DFT results

orthorhombic CsK2Fe8Te8 (cesium potassium iron telluride) (No. 71) was studied in r²SCAN, where its ΔE = E(FM) − E(lowest order, noncollinear included) equals 111 meV per magnetic atom.

Within r²SCAN, tetragonal NaMn2Ge2 (sodium manganese germanide) (No. 139) is found to have a ΔE = E(FM) − E(lowest order, noncollinear included) of 165 meV per magnetic atom.